Crystal  Space group  Case  Method  Remark  Result
Ti3N2  R-3c  -  r2SCAN  -  volume 11.1 Å³ per atom
YZr2N3  I4/mmm  -  r2SCAN  100% if the elements aren't told apart  share of the equilibrium shape on its main form of face 67 %
Mg2MnWO6  R3  -  r2SCAN+rVV10  -  formation energy -2.60 eV per atom
T2-MgAl2C2  -  (10-12) facet  r2SCAN  -  surface energy 1.75 J/m²
ordered ZnSnAs0.5P1.5  C2  (001) facet  r2SCAN  -  surface energy 0.76 J/m²
sodium orthotitanate  Cmcm  -  r2SCAN  -  volume 13.9 Å³ per atom
VFe6Ge  R-3m  -  r2SCAN  -  mean surface energy of the equilibrium shape 2.20 J/m²; flatness of the equilibrium shape 1.06; elongation of the equilibrium shape 1; sphericity of the equilibrium shape 0.96; formation energy of a 5 nm particle 0.121 eV per atom
La2Ni2In  P4/mbm  -  r2SCAN  -  density 7.51 g/cm³; energy above competing phases 16 meV/atom; cohesive energy 4.35 eV/atom; states at Fermi level 0.68 per eV per atom
ScOsB2  Pnma  -  r2SCAN  -  shear modulus 140 GPa; Young's modulus 351 GPa
Ir3Ag7  Cmmm  -  r2SCAN  -  volume 16.7 Å³ per atom
Y6N5  C2/m  -  r2SCAN  -  calculated band gap 0.00 eV
ilmenite TiSnO3  -  -  r2SCAN+rVV10  -  volume 15.2 Å³ per atom